w-aluminium nitride, Al on the N site, q = -2; DFT (r2SCAN) (remark: such values missed their lab check, which had only other elements); initial-state Al 2p binding-energy shift from the perfect crystal (one atom 0.0 Å from the defect's centre) -5.50 eV; initial-state Al 2p binding-energy shift from the perfect crystal (mean over 3 atoms 2.2 Å from the defect's centre) -1.77 eV; initial-state Al 2p binding-energy shift from the perfect crystal (one atom 2.3 Å from the defect's centre) -1.40 eV; initial-state Al 2p binding-energy shift from the perfect crystal (one atom 2.8 Å from the defect's centre) -0.48 eV
alpha-Al2O3 (R-3c), Bi on Al's site, charge -2; DFT (r2SCAN) (remark: such values missed their lab check, which had only other elements); initial-state Al 2p binding-energy shift from the perfect crystal (one atom 2.8 Å from the defect's centre) -0.46 eV; initial-state Al 2p binding-energy shift from the perfect crystal (mean over 3 atoms 3.0 Å from the defect's centre, the lower in value of 2 sorts there) -0.70 eV; initial-state Al 2p binding-energy shift from the perfect crystal (mean over 2 atoms 3.0 Å from the defect's centre, the higher in value of 2 sorts there) -0.59 eV; initial-state Al 2p binding-energy shift from the perfect crystal (one atom 3.2 Å from the defect's centre) -1.13 eV